DFT results

HSE03 run on (10-10)-oriented SSb2Y3 surface (space group P-3m1), 10.8 Å film (remark: doubtful: it includes the strain energy of another functional's geometry) finished: E_surf = 1.4 J/m²